Calculated properties

Compound	System	Theory	Remark	Initial-state Cu 2p core-level shift ΔE_B with respect to the perfect crystal for the atom at 1.4 Å from the defect centre [eV]	Initial-state Cu 2p core-level shift ΔE_B with respect to the perfect crystal for the atom at 2.6 Å from the defect centre [eV]	Initial-state chemical shift of the Cu 2p binding energy with respect to the defect-free host, averaged over 2 atoms located 2.7 Å from the center of the defect [eV]	Initial-state chemical shift of the Cu 2p binding energy with respect to the defect-free host, averaged over 2 atoms located 3.0 Å from the center of the defect [eV]	Initial-state Cu 2p core-level shift ΔE_B with respect to the perfect crystal for the atom at 3.1 Å from the defect centre [eV]	Initial-state chemical shift of the Cu 2p binding energy with respect to the defect-free host, averaged over 2 atoms located 3.2 Å from the center of the defect [eV]
cuprite (Cu2O)	H in an interstitial position (H_i), net charge +1 e	r²SCAN	such values missed their lab check, which had only other elements	0.87	0.54	0.50	0.60	0.50	0.43